{"compound": "Ca1 In1 P1", "space_group": "No. 129", "method": "r²SCAN+rVV10", "net moment [μB per atom]": 0.00}
{"compound": "tin diselenide", "space_group": "No. 227", "method": "r2SCAN meta-GGA", "net moment [μB per atom]": 0.00}
{"compound": "Zn(IO3)2", "space_group": "P21", "method": "r²SCAN+U", "net moment [μB per atom]": 0.00}
{"compound": "Cu3 Ge1 H1", "space_group": "No. 221", "method": "r²SCAN+rVV10", "net moment [μB per atom]": 0.00}